Compound, Symmetry, Case, Theory, Remark, Result
ferroelectric orthorhombic HfO2, -, p-type transport, r²SCAN + SOC, -, 600 K Seebeck coefficient when doped to 1e+18 carriers per cubic centimeter 769 uV/K; 600 K Seebeck coefficient when doped to 1e+19 carriers per cubic centimeter 571 uV/K; 600 K Seebeck coefficient when doped to 1e+20 carriers per cubic centimeter 376 uV/K; 600 K Seebeck coefficient when doped to 1e+21 carriers per cubic centimeter 200 uV/K
Zn2GeSiN4, P21, electrons, HSE06 + SOC, -, 600 K Seebeck coefficient when doped to 1e+18 carriers per cubic centimeter -422 uV/K; 600 K Seebeck coefficient when doped to 1e+19 carriers per cubic centimeter -230 uV/K; 600 K Seebeck coefficient when doped to 1e+20 carriers per cubic centimeter -80 uV/K
Ba4Nb2O9, P63/m, holes, HSE06 + SOC, "The holes are so heavy that they may hop rather than move in bands, which the calculation assumes", 600 K Seebeck coefficient when doped to 1e+18 carriers per cubic centimeter 800 uV/K; 600 K Seebeck coefficient when doped to 1e+19 carriers per cubic centimeter 602 uV/K; 600 K Seebeck coefficient when doped to 1e+20 carriers per cubic centimeter 403 uV/K; 600 K Seebeck coefficient when doped to 1e+21 carriers per cubic centimeter 205 uV/K
MgSiP2, Pna21, holes, r²SCAN + SOC, -, 600 K Seebeck coefficient when doped to 1e+18 carriers per cubic centimeter 600 uV/K; 600 K Seebeck coefficient when doped to 1e+19 carriers per cubic centimeter 404 uV/K; 600 K Seebeck coefficient when doped to 1e+20 carriers per cubic centimeter 229 uV/K; 600 K Seebeck coefficient when doped to 1e+21 carriers per cubic centimeter 130 uV/K
Li3PrSb2, P-3m1, holes, HSE, -, 600 K Seebeck coefficient when doped to 1e+18 carriers per cubic centimeter -6 uV/K; 600 K Seebeck coefficient when doped to 1e+19 carriers per cubic centimeter 63 uV/K; 600 K Seebeck coefficient when doped to 1e+20 carriers per cubic centimeter 105 uV/K
Ca4LaO10B3, "Cm, #8", n-type carriers, HSE06 + SOC, -, 600 K Seebeck coefficient when doped to 1e+18 carriers per cubic centimeter -583 uV/K; 600 K Seebeck coefficient when doped to 1e+19 carriers per cubic centimeter -388 uV/K; 600 K Seebeck coefficient when doped to 1e+20 carriers per cubic centimeter -212 uV/K; 600 K Seebeck coefficient when doped to 1e+21 carriers per cubic centimeter -66 uV/K
monoclinic AlNbO4, C2/m, holes, HSE06 + SOC, "The holes are so heavy that they may hop rather than move in bands, which the calculation assumes", 600 K Seebeck coefficient when doped to 1e+18 carriers per cubic centimeter 844 uV/K; 600 K Seebeck coefficient when doped to 1e+19 carriers per cubic centimeter 646 uV/K; 600 K Seebeck coefficient when doped to 1e+20 carriers per cubic centimeter 448 uV/K; 600 K Seebeck coefficient when doped to 1e+21 carriers per cubic centimeter 252 uV/K
TlLu3C, "Pm-3m, #221", p-type transport, r²SCAN + SOC, "The undoped crystal's own electrons and holes change the coefficient by 10 μV/K or more up to 10²⁰ per cm³ at 300 K, up to 10²⁰ at 600 K and up to 10²¹ at 900 K, and the second set's often at heavier doping and lower temperature too. Those values, of which some even have their sign reversed, hang on the overlap, and on giving electrons and holes the same relaxation time. r2SCAN can close a real gap. HSE06 gives these bands no gap", 600 K Seebeck coefficient when doped to 1e+18 carriers per cubic centimeter -51 uV/K; 600 K Seebeck coefficient when doped to 1e+19 carriers per cubic centimeter -47 uV/K; 600 K Seebeck coefficient when doped to 1e+20 carriers per cubic centimeter -3 uV/K; 600 K Seebeck coefficient when doped to 1e+21 carriers per cubic centimeter 96 uV/K
Lu2Ba3O6, "I4/mmm, #139", n-type carriers, r²SCAN + SOC, -, 600 K Seebeck coefficient when doped to 1e+18 carriers per cubic centimeter -605 uV/K; 600 K Seebeck coefficient when doped to 1e+19 carriers per cubic centimeter -406 uV/K; 600 K Seebeck coefficient when doped to 1e+20 carriers per cubic centimeter -209 uV/K; 600 K Seebeck coefficient when doped to 1e+21 carriers per cubic centimeter -43 uV/K
ilmenite-type VCuO3, "R-3, #148", n-type carriers, r²SCAN + SOC, "The undoped crystal's own electrons and holes change the coefficient by 10 μV/K or more up to 10¹⁹ per cm³ at 600 K and up to 10²⁰ at 900 K, and the second set's often at heavier doping and lower temperature too. Those values hang on the gap, and on giving electrons and holes the same relaxation time. r2SCAN usually makes a gap too narrow. HSE06 gives these bands a gap of 1.43 eV", 600 K Seebeck coefficient when doped to 1e+18 carriers per cubic centimeter -251 uV/K; 600 K Seebeck coefficient when doped to 1e+19 carriers per cubic centimeter -548 uV/K; 600 K Seebeck coefficient when doped to 1e+20 carriers per cubic centimeter -436 uV/K; 600 K Seebeck coefficient when doped to 1e+21 carriers per cubic centimeter -242 uV/K
naldrettite (Pd2Sb), -, n-type carriers, r²SCAN + SOC, "The undoped crystal's own electrons and holes change the coefficient by 10 μV/K or more up to 10²¹ per cm³ at 300 K, up to 10²¹ at 600 K and up to 10²¹ at 900 K, and the second set's often at heavier doping and lower temperature too. Those values, of which some even have their sign reversed, hang on the overlap, and on giving electrons and holes the same relaxation time. HSE06 gives these bands no gap", 600 K Seebeck coefficient when doped to 1e+18 carriers per cubic centimeter 2 uV/K; 600 K Seebeck coefficient when doped to 1e+19 carriers per cubic centimeter 2 uV/K; 600 K Seebeck coefficient when doped to 1e+20 carriers per cubic centimeter 1 uV/K; 600 K Seebeck coefficient when doped to 1e+21 carriers per cubic centimeter 2 uV/K
NbTiBiO6, "P1, #1", p-type transport, r²SCAN + SOC, -, 600 K Seebeck coefficient when doped to 1e+18 carriers per cubic centimeter 739 uV/K; 600 K Seebeck coefficient when doped to 1e+19 carriers per cubic centimeter 541 uV/K; 600 K Seebeck coefficient when doped to 1e+20 carriers per cubic centimeter 343 uV/K; 600 K Seebeck coefficient when doped to 1e+21 carriers per cubic centimeter 145 uV/K
Mo2V2O11, "R-3m, #166", n-type carriers, r²SCAN + SOC, "The undoped crystal's own electrons and holes change the coefficient by 10 μV/K or more up to 10¹⁹ per cm³ at 900 K, and the second set's often at heavier doping and lower temperature too. Those values hang on the gap, and on giving electrons and holes the same relaxation time. r2SCAN usually makes a gap too narrow. HSE06 gives these bands a gap of 1.74 eV", 600 K Seebeck coefficient when doped to 1e+18 carriers per cubic centimeter -670 uV/K; 600 K Seebeck coefficient when doped to 1e+19 carriers per cubic centimeter -474 uV/K; 600 K Seebeck coefficient when doped to 1e+20 carriers per cubic centimeter -287 uV/K; 600 K Seebeck coefficient when doped to 1e+21 carriers per cubic centimeter -148 uV/K
SnAuTm, "F-43m, #216", p-type transport, r²SCAN + SOC, "The undoped crystal's own electrons and holes change the coefficient by 10 μV/K or more up to 10²⁰ per cm³ at 300 K, up to 10²⁰ at 600 K and up to 10²⁰ at 900 K, and the second set's often at heavier doping and lower temperature too. Those values, of which some even have their sign reversed, hang on the overlap, and on giving electrons and holes the same relaxation time. r2SCAN can close a real gap. In the DFT code and without spin-orbit coupling, HSE06 gives these bands a gap of 0.19 eV", 600 K Seebeck coefficient when doped to 1e+18 carriers per cubic centimeter -37 uV/K; 600 K Seebeck coefficient when doped to 1e+19 carriers per cubic centimeter -30 uV/K; 600 K Seebeck coefficient when doped to 1e+20 carriers per cubic centimeter 35 uV/K; 600 K Seebeck coefficient when doped to 1e+21 carriers per cubic centimeter 46 uV/K
IrNbS4, "Pmn2_1, #31", p-type transport, HSE06 + SOC, -, 600 K Seebeck coefficient when doped to 1e+18 carriers per cubic centimeter 645 uV/K; 600 K Seebeck coefficient when doped to 1e+19 carriers per cubic centimeter 476 uV/K; 600 K Seebeck coefficient when doped to 1e+20 carriers per cubic centimeter 278 uV/K; 600 K Seebeck coefficient when doped to 1e+21 carriers per cubic centimeter 91 uV/K
ThOs4As12, Im-3, electrons, r²SCAN + SOC, "The undoped crystal's own electrons and holes change the coefficient by 10 μV/K or more up to 10¹⁹ per cm³ at 600 K and up to 10²⁰ at 900 K, and the second set's often at heavier doping and lower temperature too. Those values, of which some even have their sign reversed, hang on the gap, and on giving electrons and holes the same relaxation time. r2SCAN usually makes a gap too narrow. HSE06 gives these bands a gap of 0.65 eV", 600 K Seebeck coefficient when doped to 1e+18 carriers per cubic centimeter -45 uV/K; 600 K Seebeck coefficient when doped to 1e+19 carriers per cubic centimeter -523 uV/K; 600 K Seebeck coefficient when doped to 1e+20 carriers per cubic centimeter -351 uV/K; 600 K Seebeck coefficient when doped to 1e+21 carriers per cubic centimeter -162 uV/K
trigonal Te, -, p-type transport, HSE06 + SOC, -, 600 K Seebeck coefficient when doped to 1e+18 carriers per cubic centimeter 402 uV/K; 600 K Seebeck coefficient when doped to 1e+19 carriers per cubic centimeter 310 uV/K; 600 K Seebeck coefficient when doped to 1e+20 carriers per cubic centimeter 188 uV/K; 600 K Seebeck coefficient when doped to 1e+21 carriers per cubic centimeter 80 uV/K
WZnO4, "P2_1/c, #14", p-type transport, HSE06 + SOC, -, 600 K Seebeck coefficient when doped to 1e+18 carriers per cubic centimeter 573 uV/K; 600 K Seebeck coefficient when doped to 1e+19 carriers per cubic centimeter 377 uV/K; 600 K Seebeck coefficient when doped to 1e+20 carriers per cubic centimeter 197 uV/K; 600 K Seebeck coefficient when doped to 1e+21 carriers per cubic centimeter 97 uV/K
Al4CO4, Cmc21, electrons, r²SCAN + SOC, -, 600 K Seebeck coefficient when doped to 1e+18 carriers per cubic centimeter -465 uV/K; 600 K Seebeck coefficient when doped to 1e+19 carriers per cubic centimeter -270 uV/K; 600 K Seebeck coefficient when doped to 1e+20 carriers per cubic centimeter -104 uV/K
Ca2Hf7O16, R-3, electrons, HSE06 + SOC, -, 600 K Seebeck coefficient when doped to 1e+18 carriers per cubic centimeter -755 uV/K; 600 K Seebeck coefficient when doped to 1e+19 carriers per cubic centimeter -556 uV/K; 600 K Seebeck coefficient when doped to 1e+20 carriers per cubic centimeter -357 uV/K; 600 K Seebeck coefficient when doped to 1e+21 carriers per cubic centimeter -150 uV/K
α-WO3, "P4/nmm, #129", n-type carriers, HSE06 + SOC, -, 600 K Seebeck coefficient when doped to 1e+18 carriers per cubic centimeter -568 uV/K; 600 K Seebeck coefficient when doped to 1e+19 carriers per cubic centimeter -370 uV/K; 600 K Seebeck coefficient when doped to 1e+20 carriers per cubic centimeter -175 uV/K; 600 K Seebeck coefficient when doped to 1e+21 carriers per cubic centimeter -30 uV/K
M'-TaTbO4, -, p-type transport, HSE, -, 600 K Seebeck coefficient when doped to 1e+18 carriers per cubic centimeter 715 uV/K; 600 K Seebeck coefficient when doped to 1e+19 carriers per cubic centimeter 517 uV/K; 600 K Seebeck coefficient when doped to 1e+20 carriers per cubic centimeter 324 uV/K; 600 K Seebeck coefficient when doped to 1e+21 carriers per cubic centimeter 161 uV/K
Ag3AsO4, "C2/c, #15", p-type transport, r²SCAN + SOC, "The undoped crystal's own electrons and holes change the coefficient by 10 μV/K or more up to 10¹⁹ per cm³ at 600 K and up to 10²⁰ at 900 K, and the second set's often at heavier doping and lower temperature too. Those values, of which some even have their sign reversed, hang on the gap, and on giving electrons and holes the same relaxation time. r2SCAN usually makes a gap too narrow. HSE06 gives these bands a gap of 1.28 eV", 600 K Seebeck coefficient when doped to 1e+18 carriers per cubic centimeter -210 uV/K; 600 K Seebeck coefficient when doped to 1e+19 carriers per cubic centimeter 151 uV/K; 600 K Seebeck coefficient when doped to 1e+20 carriers per cubic centimeter 318 uV/K; 600 K Seebeck coefficient when doped to 1e+21 carriers per cubic centimeter 135 uV/K
Ca3Cu2Zn2P4, P-3m1, electrons, r²SCAN + SOC, "The undoped crystal's own electrons and holes change the coefficient by 10 μV/K or more up to 10¹⁹ per cm³ at 300 K, up to 10²⁰ at 600 K and up to 10²⁰ at 900 K, and the second set's often at heavier doping and lower temperature too. Those values, of which some even have their sign reversed, hang on the gap, and on giving electrons and holes the same relaxation time. r2SCAN usually makes a gap too narrow. HSE06 gives these bands a gap of 0.64 eV", 600 K Seebeck coefficient when doped to 1e+18 carriers per cubic centimeter 82 uV/K; 600 K Seebeck coefficient when doped to 1e+19 carriers per cubic centimeter -5 uV/K; 600 K Seebeck coefficient when doped to 1e+20 carriers per cubic centimeter -231 uV/K; 600 K Seebeck coefficient when doped to 1e+21 carriers per cubic centimeter -112 uV/K